First-principles data

BaCaNi4Ge2 [#187], (11-20) slab, film 8.1 angstroms in thickness | r²SCAN (remark: doubtful) | density of states N(E) averaged over approximately EF ± 0.2 eV: 0.762 states/eV per atom
Hf6Ni2CO [#12] | r²SCAN | E_f: -1.0 eV/atom
Lu2TiSiO7 [#8], O-site S (S_O) (site 3 of 5), 1 out of 21 | DD-RSH-CAM | computed widest DOS gap near the Fermi level EF: 6.112 eV | computed HOMO-LUMO energy gap ΔEHL: 6.112 eV
Cu5AlP [#123] | HSE | density of states N(E) averaged over approximately EF ± 0.4 eV: 0.234 states/eV per atom
hexagonal YH3O3, (0001) slab, film 3.5 angstroms in thickness | HSE12s | electron affinity χ: 1.1 eV
CV2, (110)-oriented slab, thickness ~7 Å, Ti replacing the outermost V atoms | TASK | computed bandgap energy: 0.0 eV
SrPtAl2 [#166], neutral Pt antisite on the Al site (Pt_Al), 32-atom cell, μi = μi(pure element) | GGA-PBEsol (remark: doubtful) | formation energy: -0.2 eV
TiAu4 [#87], (1 0 1) slab, film 13.5 angstroms in thickness | PET-OMat-S (machine-learned potential) | surface formation energy: 1.4 J/m2
Ti3Ta2NbGe4 [Amm2] | r²SCAN | density of states N(E) averaged over approximately EF ± 0.4 eV: 0.368 states/eV per atom | energy relative to the composition-weighted average of Ti3Ta3Ge4 and Ti3Nb3Ge4 in their Amm2 forms: -8.093 meV/atom
filled skutterudite BaRu4Sb12, Ru-site Co (Co_Ru), 1 out of 8 | GGA-PBEsol | density of states N(E) averaged over approximately EF ± 0.4 eV: 0.538 states/eV per atom
ordered Hf0.25Zr0.75Bi [#59], Hf-site Ta (Ta_Hf), 1 out of 4 | HSE | density of states N(E) averaged over approximately EF ± 0.4 eV: 0.467 states/eV per atom
Al3GaTi2O10 [#8] | MACE-MPA-0 (machine-learned potential) | E_f: -3.0 eV/atom
Mg4Zn3O7 [#44], O-site Cl (Cl_O) (site 2 of 7), dopant: Cl, 7.14% | r²SCAN | cell parameter a: 3.091 Å | b lattice parameter: 4.191 Å | cell length c: 22.33 Å | average distance from the dopant site to its 6 nearest neighbors: 2.584 Å | ΔV/V (per-atom volumes): 9.004 %
nine-layer rhombohedral barium ruthenate, Ru-site Se (Se_Ru) (site 1 of 2), 1 out of 6 | r²SCAN | density of states N(E) averaged over approximately EF ± 0.4 eV: 0.554 states/eV per atom
Ge5Si [#189], (10-10) slab, H-terminated 11.9 Å slab | HSE | electron affinity χ: 3.2 eV
LaCu2Zn4 [#139] | GGA-PBEsol | V/N: 16 Å^3/atom
EuBi2O4Br [#123], Eu-site Ti (Ti_Eu), 1 out of 4 | r²SCAN | density of states N(E) averaged over approximately EF ± 0.4 eV: 0.155 states/eV per atom | near-EF spin polarization: 90.79 % | net μ_spin per cell: 18.98 μ_B | maximum atom-resolved spin moment: 6.291 μ_B
Nb4N5 [#87], (1 0 0) slab, film 6.8 angstroms in thickness | r²SCAN | surface formation energy: 1.9 J/m2
Mg2NiO4 [Cmmm] | PBEsol+U | computed bandgap energy: 1.4 eV
ordered In0.875Ga0.125Se, ultrathin sheet | GGA-PBEsol | computed widest DOS gap near the Fermi level EF: 1.639 eV | computed HOMO-LUMO energy gap ΔEHL: 1.639 eV
BaPd6Ge4 [#187], Ge-site Zn (Zn_Ge) (9-fold site), 1 out of 12 | MACE-MPA-0 (machine-learned potential) | substitutional energy: 0.4 eV
FeNiZn2 [#123], (1 1 0) slab, film 5.5 angstroms in thickness | HSE | workfunction: 4.3 eV
Cs2TcF6 [#164], Cs-site K (K_Cs), dopant: K, 25% | AM05 | density of states N(E) averaged over approximately EF ± 0.4 eV: 0.931 states/eV per atom
hafnium disulphide (HfS2), Hf-site Zr (Zr_Hf) in a sheet, 1 out of 16 | GGA-PBEsol | ionization potential (IP): 6.3 eV
BaMgY2O5 [#71], (1 0 0) slab, film 5.6 angstroms in thickness | HSE12 | computed direct band gap: 3.462 eV
TiNi9Si2 [#123], neutral Ni-site vacancy (V_Ni) (site 2 of 4), 48-atom cell, μi = μi(pure element) | r²SCAN | formation energy: 1.6 eV
NiAu4Cu2 [#139] | PET-OMat-S (machine-learned potential) | bulk modulus K: 130 GPa
InGa4NAs4 [#8], (0 1 0) slab, film 5.9 angstroms in thickness | HISS+SOC | electron affinity χ: 4.3 eV
rock-salt InSe [Fm-3m], Lu substituting for In, 1 in 16 | r²SCAN-L (remark: doubtful: it includes the strain energy of another functional's geometry) | substitutional energy: -2.9 eV
Ca2Ir2In, (100)-oriented slab, ~10 Å thick, indexed on the ordered crystal's axes | HSE | computed bandgap energy: 0.0 eV
chalcopyrite zinc silicon phosphide, Si-site B (B_Si), 1 out of 8 | r²SCAN | computed widest DOS gap near the Fermi level EF: 1.527 eV | computed HOMO-LUMO energy gap ΔEHL: 0.000 eV; vs experimental value: ZnSiP2 (chalcopyrite, I-42d): band gap = 2.13 eV (300 K, pseudodirect, undoped)
TiFe2Rh, (110)-oriented slab, thickness ~8 Å, Mn replacing the outermost Fe atoms | LDA | total magnetic moment per atom: 1.2 μB/atom